Formula, Space group, System, Theory, Remark, Result
indium aluminum arsenide (In3AlAs4), P-43m, "Gd_In defect, an ordered alloy, in the growth that favours it most, with chemical potentials relative to the elements of -2.92 eV for Gd and 0 eV for In", r2SCAN+rVV10 with HSE06 band edges, the guest's 4f shell is frozen; not checked against measurements, "defect formation energy ΔHD,q (q = 0, EF = EV) 1.83 eV; formation energy ΔEf with the Fermi level at the center of the bandgap 1.83 eV"
α-aluminum oxide, -, "S_O defect, in the growth that favours it most, with chemical potentials relative to the elements of 0 eV for S and -3.44 eV for O", r2SCAN with HSE06 band edges, an unsure finite-size correction; not checked against measurements, "defect formation energy ΔHD,q (q = +6, EF = EV) -5.68 eV; defect formation energy ΔHD,q (q = +5, EF = EV) -5.78 eV; defect formation energy ΔHD,q (q = +4, EF = EV) -4.54 eV"
indium aluminum arsenide (InAl3As4), P-43m, "Ge_Al defect, an ordered alloy, in the growth that favours it most, with chemical potentials relative to the elements of 0 eV for Ge and -1.13 eV for Al", r2SCAN with HSE06 band edges, not checked against measurements, "defect formation energy ΔHD,q (q = +1, EF = EV) -0.59 eV; defect formation energy ΔHD,q (q = -1, EF = EV) 3.02 eV"
2H-molybdenum diselenide, -, "Au_Mo defect, in the growth that favours it most, with chemical potentials relative to the elements of -0.18 eV for Au and -2.27 eV for Mo", r2SCAN+rVV10 with HSE06 band edges, not checked against measurements, "defect formation energy ΔHD,q (q = +1, EF = EV) 3.27 eV; defect formation energy ΔHD,q (q = 0, EF = EV) 3.52 eV; defect formation energy ΔHD,q (q = -1, EF = EV) 4.25 eV; formation energy ΔEf with the Fermi level at the center of the bandgap 3.52 eV"
A-lanthana, -, "Cu_La defect, with the pure elements as reservoirs", HSE, not converged with the cell's size; a hybrid suits this metal reservoir poorly; not checked against measurements, "defect formation energy ΔHD,q (q = +4, EF = EV) 5.06 eV"
inverse spinel zinc orthostannate, P4122, "F_i defect, with the pure elements as reservoirs", HSE, a lower state may be missing; not checked against measurements, "defect formation energy ΔHD,q (q = -1, EF = EV) 2.26 eV"
MgZnO2, Pmc21, "Sn on Mg's site, an ordered alloy, in the growth that favours it most, with chemical potentials relative to the elements of 0 eV for Sn and -3.09 eV for Mg", r2SCAN with HSE06 band edges, the host itself is unstable; the chemical potentials are unsure; an unsure finite-size correction; not checked against measurements, "defect formation energy ΔHD,q (q = +2, EF = EV) -4.37 eV; formation energy ΔEf with the Fermi level at the center of the bandgap -0.50 eV"
ferroelectric strontium bismuth tantalate, -, "N_i defect, in the growth that favours it most, with chemical potentials relative to the elements of -1.03 eV for N", r2SCAN with HSE06 band edges, a lower state may be missing; not checked against measurements, "defect formation energy ΔHD,q (q = +4, EF = EV) -2.91 eV; defect formation energy ΔHD,q (q = +3, EF = EV) -1.95 eV; defect formation energy ΔHD,q (q = +2, EF = EV) 0.34 eV; defect formation energy ΔHD,q (q = +1, EF = EV) 2.39 eV; defect formation energy ΔHD,q (q = 0, EF = EV) 4.18 eV; defect formation energy ΔHD,q (q = -1, EF = EV) 6.40 eV"
Al8SbAs7, F-43m, "N_As defect, an ordered alloy, on the 24g site with 4 Al neighbours at a mean 2.47 Å, in the growth that favours it most, with chemical potentials relative to the elements of -2.71 eV for N and -0.71 eV for As", r2SCAN with HSE06 band edges, not checked against measurements, "defect formation energy ΔHD,q (q = 0, EF = EV) 2.41 eV; formation energy ΔEf with the Fermi level at the center of the bandgap 2.41 eV"
Si2CN4, Aea2, "Rh on C's site, with chemical potentials relative to the elements of 0 eV for Rh and 0 eV for C", r2SCAN with HSE06 band edges, the host itself is unstable; the chemical potentials are unsure; not converged with the cell's size; an unsure finite-size correction; not checked against measurements, "defect formation energy ΔHD,q (q = -3, EF = EV) 17.21 eV; defect formation energy ΔHD,q (q = -4, EF = EV) 22.95 eV; defect formation energy ΔHD,q (q = -5, EF = EV) 29.51 eV"
wurtzite beryllium oxide, P63mc, "Er_Be defect, with the pure elements as reservoirs", HSE, an unsure finite-size correction; the guest's 4f shell is frozen; not checked against measurements, "defect formation energy ΔHD,q (q = -5, EF = EV) 51.19 eV"
zinc-blende ZnS, F-43m, "interstitial Si, in the growth that favours it most, with chemical potentials relative to the elements of 0 eV for Si", r2SCAN with HSE06 band edges, a lower state may be missing; the guest may have taken a host atom's site; not checked against measurements, "defect formation energy ΔHD,q (q = +2, EF = EV) 1.13 eV; formation energy ΔEf with the Fermi level at the center of the bandgap 4.51 eV"
Zn4SeS3, P-43m, "Li_Zn defect, an ordered alloy, in the growth that favours it most, with chemical potentials relative to the elements of -2.15 eV for Li and -1.7 eV for Zn", r2SCAN with HSE06 band edges, not checked against measurements, "defect formation energy ΔHD,q (q = +1, EF = EV) 1.33 eV; defect formation energy ΔHD,q (q = 0, EF = EV) 1.16 eV; defect formation energy ΔHD,q (q = -1, EF = EV) 1.52 eV; formation energy ΔEf with the Fermi level at the center of the bandgap 0.00 eV"
wurtzite indium nitride, P63mc, "Pt_i defect, with chemical potentials relative to the elements of -1.88 eV for Pt", r2SCAN with HSE06 band edges, an unsure finite-size correction; a lower state may be missing; the defect may not keep this charge in a larger cell; not checked against measurements, "defect formation energy ΔHD,q (q = +4, EF = EV) 4.72 eV; defect formation energy ΔHD,q (q = +3, EF = EV) 4.60 eV"
ferroelectric lithium niobate, -, "Er_Nb defect, in the growth that favours it most, with chemical potentials relative to the elements of -8.53 eV for Er and -7.72 eV for Nb", r2SCAN with HSE06 band edges, the guest's 4f shell is frozen; not checked against measurements, "defect formation energy ΔHD,q (q = 0, EF = EV) 4.24 eV; defect formation energy ΔHD,q (q = -2, EF = EV) 7.04 eV; formation energy ΔEf with the Fermi level at the center of the bandgap 2.01 eV"
gallium aluminum phosphide (GaAl3P4), P-43m, "Ar_i defect, an ordered alloy, in the growth that favours it most, with chemical potentials relative to the elements of 0 eV for Ar", r2SCAN with HSE06 band edges, a lower state may be missing; an unsure finite-size correction; not checked against measurements, "defect formation energy ΔHD,q (q = +3, EF = EV) 4.89 eV"
Dy2O3, Ia-3, "Ru on Dy's site, on the 8a site with 6 O neighbours at a mean 2.28 Å, with the pure elements as reservoirs", HSE, a hybrid suits this metal reservoir poorly; the guest's 4f shell is frozen; not checked against measurements, "defect formation energy ΔHD,q (q = -3, EF = EV) 21.96 eV"
stibnite antimony sulfide, -, "I_S defect, on the 4c site with 3 Sb neighbours at a mean 2.63 Å, in the growth that favours it most, with chemical potentials relative to the elements of -1.06 eV for I and -0.53 eV for S", r2SCAN+rVV10 with HSE06 band edges, not checked against measurements, "defect formation energy ΔHD,q (q = +1, EF = EV) -0.07 eV; defect formation energy ΔHD,q (q = -1, EF = EV) 2.67 eV; formation energy ΔEf with the Fermi level at the center of the bandgap 0.84 eV"
InAl7N8, Cm, "Pd on Al's site, an ordered alloy, on the 2a site with 4 N neighbours at a mean 1.91 Å, with chemical potentials relative to the elements of -1.53 eV for Pd and -3.06 eV for Al", r2SCAN with HSE06 band edges, an unsure finite-size correction; not checked against measurements, "defect formation energy ΔHD,q (q = -3, EF = EV) 15.44 eV"
gallium aluminum antimonide (GaAlSb2), P-4m2, "Mo_Al defect, an ordered alloy, in the growth that favours it most, with chemical potentials relative to the elements of -0.18 eV for Mo and -0.48 eV for Al", r2SCAN+rVV10 with HSE06 band edges, not checked against measurements, "defect formation energy ΔHD,q (q = +1, EF = EV) 2.18 eV; defect formation energy ΔHD,q (q = 0, EF = EV) 2.86 eV; defect formation energy ΔHD,q (q = -1, EF = EV) 3.82 eV; formation energy ΔEf with the Fermi level at the center of the bandgap 2.73 eV"